Simulation summary

Q: What does r2SCAN meta-GGA give for SrMg<sub>3</sub>Al (space group P2<sub>1</sub>/m)?
A: The states at the Fermi level per eV per atom of its element (Sr 4d) is 0.79 and the states at the Fermi level per eV per atom of its element (Al 3p) is 0.70.

Task: estimate the r2SCAN meta-GGA result for Hf<sub>2</sub>Fe<sub>5</sub>AlB<sub>2</sub> (space group P4/mbm).
Answer: states at the Fermi level per eV per atom of its element (Hf 5d) 0.19, states at the Fermi level per eV per atom of its element (Fe 3d) 1.04, states at the Fermi level per eV per atom of its element (Al 3p) 0.084 and states at the Fermi level per eV per atom of its element (B 2p) 0.080

Q: What does r2SCAN meta-GGA give for Sc5TeSe5 (space group C2/m)?
A: The states at the Fermi level per eV per atom of its element (Sc 3d) is 0.89, the states at the Fermi level per eV per atom of its element (Te 5s) is 0.004, the states at the Fermi level per eV per atom of its element (Te 5p) is 0.075 and the states at the Fermi level per eV per atom of its element (Se 4p) is 0.057.

Task: estimate the r2SCAN meta-GGA result for Ca3Ag2Ge4 (space group C2/m).
Answer: states at the Fermi level per eV per atom of its element (Ca 3d) 0.33, states at the Fermi level per eV per atom of its element (Ag 4d) 0.083, states at the Fermi level per eV per atom of its element (Ge 4s) 0.028 and states at the Fermi level per eV per atom of its element (Ge 4p) 0.48

Q: What does r2SCAN meta-GGA give for Cu<sub>8</sub>AuZn<sub>4</sub> (space group Pmm2)?
A: The states at the Fermi level per eV per atom of its element (Cu 3d) is 0.086, the states at the Fermi level per eV per atom of its element (Au 5d) is 0.096 and the states at the Fermi level per eV per atom of its element (Zn 3d) is 0.007.

Task: estimate the r2SCAN meta-GGA result for Pd2Al3 (space group I4/mmm).
Answer: states at the Fermi level per eV per atom of its element (Pd 4d) 0.15 and states at the Fermi level per eV per atom of its element (Al 3p) 0.21

Task: estimate the r2SCAN+rVV10 result for Ba2Sc2Bi2As (space group I4/mmm).
Answer: states at the Fermi level per eV per atom of its element (Ba 5d) 1.11, states at the Fermi level per eV per atom of its element (Sc 3d) 1.58, states at the Fermi level per eV per atom of its element (Bi 6s) 0.012, states at the Fermi level per eV per atom of its element (Bi 6p) 0.083, states at the Fermi level per eV per atom of its element (As 4s) 0.004 and states at the Fermi level per eV per atom of its element (As 4p) 0.090

Q: What does r2SCAN meta-GGA give for IrCu2 (space group P-3m1)?
A: The states at the Fermi level per eV per atom of its element (Ir 5d) is 1.34 and the states at the Fermi level per eV per atom of its element (Cu 3d) is 0.17.

Q: What does r2SCAN meta-GGA give for Mn<sub>6</sub>Fe<sub>6</sub>GeSi<sub>3</sub> (space group R-3m)?
A: The states at the Fermi level per eV per atom of its element (Mn 3d) is 0.38, the states at the Fermi level per eV per atom of its element (Fe 3d) is 0.65, the states at the Fermi level per eV per atom of its element (Ge 4s) is 0.012, the states at the Fermi level per eV per atom of its element (Ge 4p) is 0.12 and the states at the Fermi level per eV per atom of its element (Si 3p) is 0.087.

Task: estimate the r2SCAN meta-GGA result for Ca<sub>2</sub>Pd<sub>2</sub>ZnAl (space group Ibam).
Answer: states at the Fermi level per eV per atom of its element (Ca 3d) 0.44, states at the Fermi level per eV per atom of its element (Pd 4d) 0.17, states at the Fermi level per eV per atom of its element (Zn 3d) 0.008 and states at the Fermi level per eV per atom of its element (Al 3p) 0.69

Q: What does r2SCAN+rVV10 give for BaIrAuSb<sub>2</sub> (space group P4/nmm)?
A: The states at the Fermi level per eV per atom of its element (Ba 5d) is 0.28, the states at the Fermi level per eV per atom of its element (Ir 5d) is 0.42, the states at the Fermi level per eV per atom of its element (Au 5d) is 0.091, the states at the Fermi level per eV per atom of its element (Sb 5s) is 0.035 and the states at the Fermi level per eV per atom of its element (Sb 5p) is 0.38.

Q: What does r2SCAN meta-GGA give for Gd6Ni2Sn (space group Immm)?
A: The states at the Fermi level per eV per atom of its element (Gd 5d) is 0.57, the states at the Fermi level per eV per atom of its element (Gd 4f) is 0.024, the states at the Fermi level per eV per atom of its element (Ni 3d) is 0.33, the states at the Fermi level per eV per atom of its element (Sn 5s) is 0.020 and the states at the Fermi level per eV per atom of its element (Sn 5p) is 0.24.

Q: What does r2SCAN meta-GGA give for Rh<sub>4</sub>Pt<sub>3</sub>Sn (space group C2/m)?
A: The states at the Fermi level per eV per atom of its element (Rh 4d) is 1.78, the states at the Fermi level per eV per atom of its element (Pt 5d) is 1.23, the states at the Fermi level per eV per atom of its element (Sn 5s) is 0.030 and the states at the Fermi level per eV per atom of its element (Sn 5p) is 0.19.

Q: What does r2SCAN meta-GGA give for Y<sub>11</sub>Mg<sub>9</sub>Pd<sub>4</sub> (space group Cmmm)?
A: The states at the Fermi level per eV per atom of its element (Y 4d) is 1.33 and the states at the Fermi level per eV per atom of its element (Pd 4d) is 0.089.

Task: estimate the r2SCAN meta-GGA result for LaHfTaIr<sub>2</sub> (space group I-4m2).
Answer: states at the Fermi level per eV per atom of its element (La 5d) 0.79, states at the Fermi level per eV per atom of its element (La 4f) 0.069, states at the Fermi level per eV per atom of its element (Hf 5d) 0.48, states at the Fermi level per eV per atom of its element (Ta 5d) 0.62 and states at the Fermi level per eV per atom of its element (Ir 5d) 0.19

Q: What does r2SCAN meta-GGA give for Sc<sub>2</sub>CuGe<sub>2</sub> (space group P4/mbm)?
A: The states at the Fermi level per eV per atom of its element (Sc 3d) is 0.78, the states at the Fermi level per eV per atom of its element (Cu 3d) is 0.15, the states at the Fermi level per eV per atom of its element (Ge 4s) is 0.015 and the states at the Fermi level per eV per atom of its element (Ge 4p) is 0.22.